Simulation summary

orthorhombic FeZnSnO4 (Imma) by HISS => largest atomic spin magnetic moment 3.606 Bohr magnetons
trigonal Cs2MgCrH6 (P-3m1) by LDA+SOC => largest atomic spin magnetic moment 1.942 Bohr magnetons, maximum on-site orbital magnetic moment (absolute value) 0.030 Bohr magnetons
monoclinic Li2UBr6 (C2/m), (110)-oriented surface, 11.4-Å-thick slab by TASK => largest atomic spin magnetic moment 2.147 Bohr magnetons
rhombohedral BaH2Ni3V2O10 (R-3m) by AK13 (remark: not the ground state) => largest atomic spin magnetic moment 1.626 Bohr magnetons